Calculated properties

Task: estimate the r²SCAN+rVV10 result for gaseous InH2F.
Answer: dimerization energy per dimer, negative if bound -2.16 eV

Task: estimate the RPBE//r²SCAN+rVV10 result for gaseous Al(CH3)3 (remark: only r2SCAN+rVV10 has a lab check's verdict).
Answer: dimerization energy per dimer, negative if bound -0.45 eV

Q: What does ωB97M-V//r²SCAN+rVV10 give for gaseous GaFI2 (remark: only r2SCAN+rVV10 has a lab check's verdict)?
A: The dimerization energy per dimer, negative if bound is -1.60 eV.